Simulation summary

Calculations on CsInSe₂ (cesium indium selenide) [C2/c, monoclinic] with SOGGA yield a CBM effective mass of 0.26 m0.
Calculations on C₂H₈CdI₂N₄Se₂ [P2₁/c, monoclinic] with rVV10 yield a CBM effective mass of 0.56 m0.
With DFT (PBEsol), we obtain for trirutile-type MgO₆Ta₂ (-4.5% biaxial strain in the (001) plane) (remark: doubtful) a CBM effective mass of 1.11 m0.
With hybrid DFT (HSE06), we obtain for AtBaKO₆Sr [F4̄3m, cubic] a CBM effective mass of 0.51 m0.
With DFT-LDA, we obtain for FeNb2S6 [Cm] a CBM effective mass of 0.49 m0.
With DFT (r2SCAN), we obtain for brownmillerite Ba₂In₂O₅ a CBM effective mass of 0.27 m0.
Calculations on CsLi₂O₄RbSi [P1̄, triclinic] with DFT (r2SCAN) yield a CBM effective mass of 0.47 m0.
Calculations on 15R-SZn with vdW-DF-C09 yield a CBM effective mass of 0.16 m0. Measurements on SZn (hexagonal (C6v)) find an electron mass of 0.28 m_e (single crystal).
With hybrid DFT (HSE06), we obtain for ordered Ca₀.₅Sr₀.₅O₂ [C2/m, monoclinic] (at 12 GPa) a CBM effective mass of 0.60 m0.
Calculations on C₈H₂₆Al₂N₄ [P1̄, triclinic] (at 3 GPa) with vdW-DF yield a CBM effective mass of 1.24 m0.
Calculations on C₂H₇N₃S₂ [P1̄, triclinic] (at 3 GPa) with rVV10 (remark: doubtful: the cell may not be fully relaxed) yield a CBM effective mass of 1.70 m0.
With DFT (r2SCAN), we obtain for BaSr₃O₃ (barium strontium oxide) [Imm2, orthorhombic] (+0.5% biaxial strain in the (001) plane) a CBM effective mass of 0.33 m0.
Calculations on Pb₂AlNbO₆ (lead aluminum niobium oxide) [Fm3̄m, cubic] with DFT (PBEsol) yield a CBM effective mass of 0.56 m0.
Calculations on C₇H₇NO₂S₄ [P2₁/c, monoclinic] with HSE06+D3 yield a CBM effective mass of 2.82 m0.
Calculations on LaScAl₂O₆ (lanthanum scandium aluminum oxide) [P4/mmm, tetragonal] (at 3 GPa) with r2SCAN+rVV10 yield a CBM effective mass of 0.80 m0.
Calculations on C₂₄H₁₆F₄I₂N₂ [P1̄, triclinic] (+2.4% uniaxial strain along [010]) with rVV10 (remark: doubtful) yield a CBM effective mass of 5.76 m0.
With hybrid DFT (HSE06), we obtain for C₅FeS₅ [C2/c, monoclinic] a CBM effective mass of 2.85 m0.
With DFT (r2SCAN), we obtain for BaZrHf₂O₇ (barium zirconium hafnium oxide) [C2, monoclinic] (on the lattice of BaZrTi2O7) a CBM effective mass of 0.51 m0.
Calculations on HfO₄Si [I4₁/amd, tetragonal] (-0.5% uniaxial strain along [001]) with DFT (PBEsol) (remark: doubtful) yield a CBM effective mass of 3.01 m0.
With hybrid DFT (HSE06), we obtain for C₁₀H₂₂MnN₄O₁₆P₄ [P1̄, triclinic] (at 7.5 GPa) (remark: doubtful) a CBM effective mass of 7.89 m0.
Calculations on Ag₆AsPS₆ [R3, rhombohedral] with rSCAN yield a CBM effective mass of 0.48 m0.
With r2SCAN+rVV10, we obtain for La₂SnBr₂ (lanthanum tin bromide) [R3̄m, rhombohedral] a CBM effective mass of 0.37 m0.
With vdW-DF2, we obtain for BaO₃Sb [C2/m, monoclinic] (remark: doubtful) a CBM effective mass of 0.27 m0.
Calculations on C₂H₁₈CdN₂O₁₂S₂ [P1̄, triclinic] (at 0.5 GPa) with HSE06+D3(BJ) yield a CBM effective mass of 0.81 m0.